[hybrid DFT (HSE06)] CaAu2Al [P6_3/mmc], Hf substitutional on Ca (Hf_Ca), sublattice concentration 1/8: density of states within about 0.4 eV of the Fermi level = 0.281 states/eV per atom
[rev-vdW-DF2] Pd3Te8 [R-3]: density of states within about 0.4 eV of the Fermi level = 0.531 states/eV per atom
[PBEsol+SOC] TaVFe4 [F-43m], neutral Ta-on-vanadium antisite (Ta_V), 24 atoms per supercell (remark: doubtful): density of states within about 0.4 eV of the Fermi level = 1.288 states/eV per atom, largest orbital moment on one atom, in size = 0.098 μB
[DFT (LDA)] Cu2Al5 [R-3m], In substitutional on Al (In_Al) (next to 12 Al), sublattice concentration 1/35: density of states within about 0.4 eV of the Fermi level = 0.344 states/eV per atom
[DFT (LDA)] CaAu [Cmcm]: density of states within about 0.4 eV of the Fermi level = 0.519 states/eV per atom
[r2SCAN+SOC] In7Ag [P-6m2]: density of states within about 0.4 eV of the Fermi level = 0.429 states/eV per atom
[AM05] Ca2Rh4Sn3Sb [P-4m2]: density of states within about 0.4 eV of the Fermi level = 0.522 states/eV per atom
[r2SCAN+SOC] SrCa3Ag4 [Pmm2], neutral Ag vacancy (next to 2 Ag, 5 Ca and 2 Sr), 32-atom cell: density of states within about 0.4 eV of the Fermi level = 0.559 states/eV per atom
[DFT (PBEsol)] Co3Si [P6_3/mmc], Ru substitutional on Si (Ru_Si), sublattice concentration 1/6: density of states within about 0.4 eV of the Fermi level = 1.371 states/eV per atom
[DFT (LDA)] Fe3Sn4 [C2/m]: density of states within about 0.4 eV of the Fermi level = 0.771 states/eV per atom, largest spin moment on one atom = 1.887 μB
[DFT (PBEsol)] palladium triphosphide (PdP3) [Im-3]: density of states within about 0.4 eV of the Fermi level = 0.384 states/eV per atom
[DFT (PBEsol)] Zr2Pt3NiSi4 [P-4m2], Zn substitutional on Ni (Zn_Ni), sublattice concentration 1/4: density of states within about 0.4 eV of the Fermi level = 0.376 states/eV per atom
[DFT (LDA)] Ti4C3Ge [P63/mmc]: density of states within about 0.4 eV of the Fermi level = 0.271 states/eV per atom
[DFT (r2SCAN)] SrPdIn4 [P21/m], Ca substituting for Sr, 1 in 4 (remark: doubtful): density of states within about 0.4 eV of the Fermi level = 0.371 states/eV per atom
[HISS] VPd2NiGe2 [P-4m2]: density of states within about 0.4 eV of the Fermi level = 0.332 states/eV per atom, spin polarisation near the Fermi level = -18.21 %, largest spin moment on one atom = 2.433 μB
[MS-PBEl] MoP2 [Cmc21]: density of states within about 0.4 eV of the Fermi level = 0.161 states/eV per atom